Computed values

When InSb (zincblende, F-43m) is measured, the electron affinity is 4.59 eV (298 K).
Task: estimate the WC result for wurtzite indium(III) antimonide(112̄0) surface (P6₃mc, no. 186) (film 9.2 angstroms in thickness).
Answer: electron affinity 3.61 eV